First-principles data

* Zn_Si substitutional defect at the (110) twin boundary in MnP-type NiSi, one solute atom per 0.68 nm²: RPBE (remark: not checked against measurements; the fracture surfaces are metastable) Rice-Wang change in work of separation per solute atom, solute at its most stable site on either fracture surface (negative if embrittling) -0.03 eV
* F at the Σ11 (113)[1-10] symmetric tilt grain boundary in fcc Rh, one solute atom per 0.84 nm²: RPBE (remark: only its sign in r2SCAN was checked against measurements) Rice-Wang change in work of separation per solute atom, solute at its most stable site on either fracture surface (negative if embrittling) -3.44 eV
* Re at a Σ17(530)[001] STGB of bcc Mo, one solute atom per 0.87 nm²: r2SCAN (remark: only its sign was checked against measurements) Rice-Wang change in work of separation per solute atom, solute left in its as-cleaved position (negative if embrittling) 0.51 eV, Δ(2γ_int), solute left at its as-cleaved site 0.09 J/m^2
* Ti at the (10-11)[1-210] symmetric tilt grain boundary in hcp Ru, one solute atom per 0.66 nm²: RPBE (remark: only its sign in r2SCAN was checked against measurements) Rice-Wang change in work of separation per solute atom, solute at its most stable site on either fracture surface (negative if embrittling) -0.11 eV
* Se at the fcc Cu Σ5 (310)[001] symmetric tilt GB, one solute atom per 0.81 nm²: r2SCAN (remark: only its sign was checked against measurements) Rice-Wang change in work of separation per solute atom, solute at its most stable site on either fracture surface (negative if embrittling) -1.97 eV, change in the Griffith work of interfacial separation due to the solute (most stable site on either fracture surface) -0.39 J/m^2
* interstitial H at the coincidence interface of B20 CoSi(001) with Ta-terminated WC-type TaN(0001), one solute atom per 1.54 nm², matched at 8:21 surface cells, rotated by 0°, TaN strained by -0.5% and -1.5%: PBEsol (remark: the same calculation in r2SCAN missed its lab check; an idealized interface, with no sites tried inside the TaN; the interface was relaxed in a higher electronic state; the conductor would break within itself first) solute-induced change in the work of separation per solute atom in the Rice-Wang model, solute on the TaN side after fracture (negative = embrittling) -1.31 eV
* interstitial B at the Σ5 (310)[001] symmetric tilt grain boundary in CsCl-type RuAl, one solute atom per 0.84 nm²: RPBE (remark: not checked against measurements) Rice-Wang change in work of separation per solute atom, solute left in its as-cleaved position (negative if embrittling) 0.09 eV
* S substituting for Mo at the coincidence interface of tetragonal MoSi2(110) with β-Si3N4(0001), one solute atom per 0.53 nm², matched at 3:1 surface cells, rotated by 29.9°, Si3N4 strained by 3.1% and 2.8%: r2SCAN (remark: this method missed its lab check; an idealized interface, with no sites tried inside the Si3N4; the fracture surfaces are metastable; includes a transfer of charge that parted faces wouldn't have) solute-induced change in the work of separation per solute atom in the Rice-Wang model, solute on the Si₃N₄ side after fracture (negative = embrittling) 0.65 eV, ΔW_sep/A, solute on the Si₃N₄ fracture surface 0.20 J/m^2
* Ru substituting for Al at the Σ3 (112)[11̄0] symmetric tilt grain boundary in NiAl with the CsCl structure, one solute atom per 0.80 nm²: PBEsol (remark: not checked against measurements; a lower, rearranged form isn't counted) Rice-Wang change in work of separation per solute atom, solute at its most stable site on either fracture surface (negative if embrittling) 0.10 eV
* W substituting for Al at the Σ5 (310)[001] symmetric tilt grain boundary in IrAl with the CsCl structure, one solute atom per 0.85 nm²: RPBE (remark: not checked against measurements) Rice-Wang change in work of separation per solute atom, solute at its most stable site on either fracture surface (negative if embrittling) 0.08 eV
* interstitial N at the coincidence interface of B20 CoSi(001) with bcc Ta(110), one solute atom per 1.15 nm², matched at 6:15 surface cells, rotated by 1°, Ta strained by 2.7% and -3.2%: PBEsol (remark: the same calculation in r2SCAN missed its lab check; an idealized interface, with no sites tried inside the Ta; the interface was relaxed in a higher electronic state; the conductor would break within itself first) solute-induced change in the work of separation per solute atom in the Rice-Wang model, solute on the CoSi side after fracture (negative = embrittling) 2.41 eV
* fcc Ir Σ9 (221)[11̄0] symmetrical tilt grain boundary with Al impurity, one solute atom per 0.89 nm²: r2SCAN (remark: only its sign was checked against measurements) Rice-Wang change in work of separation per solute atom, solute at its most stable site on either fracture surface (negative if embrittling) -0.64 eV, change in the Griffith work of interfacial separation due to the solute (most stable site on either fracture surface) -0.12 J/m^2
* Co at the Rh(111)/3C-SiC(111) coincidence interface with Si-terminated SiC, one solute atom per 0.75 nm², matched at 4:3 surface cells, rotated by 30°, SiC strained by 0.7% and 0.7%: PBEsol (remark: the same calculation in r2SCAN missed its lab check; an idealized interface, with no sites tried inside the SiC; the conductor would break within itself first) effect of solute on work of separation, per solute atom, Rice-Wang (positive = cohesion-enhancing, negative = embrittling), Rh-side fracture surface carrying the solute -0.19 eV
* Si at the coincidence interface of Cu(111) with Si-terminated 3C-SiC(111), one solute atom per 0.72 nm², matched at 13:9 surface cells, rotated by 13.9°, SiC strained by -1.4% and -1.4%: r2SCAN (remark: this method missed its lab check; an idealized interface, with no sites tried inside the SiC; the conductor would break within itself first) effect of solute on work of separation, per solute atom, Rice-Wang (positive = cohesion-enhancing, negative = embrittling), Cu-side fracture surface carrying the solute -0.10 eV, work of separation with solute minus that without, per area (solute on the Cu side of the fracture) -0.02 J/m^2
* B substituting for Si at the coincidence interface of tetragonal WSi2(110) with Si-terminated 3C-SiC(111), one solute atom per 0.71 nm², matched at 4:9 surface cells, rotated by 0.2°, SiC strained by -1.7% and -2.5%: RPBE (remark: the same calculation in r2SCAN missed its lab check; an idealized interface, with no sites tried inside the SiC) solute-induced change in the work of separation per solute atom in the Rice-Wang model, solute on the WSi₂ side after fracture (negative = embrittling) -0.15 eV
* interfacial Ge in the Cu(111)/Si₃N₄(0001) coincidence interface (beta polymorph of Si₃N₄), one solute atom per 0.50 nm², matched at 9:1 surface cells, rotated by 0°, Si3N4 strained by -0.3% and -0.3%: PBEsol (remark: the same calculation in r2SCAN missed its lab check; an idealized interface, with no sites tried inside the Si3N4; the conductor would break within itself first; the fracture surfaces are metastable; includes a transfer of charge that parted faces wouldn't have) solute-induced change in the work of separation per solute atom in the Rice-Wang model, solute on the Si₃N₄ side after fracture (negative = embrittling) 0.25 eV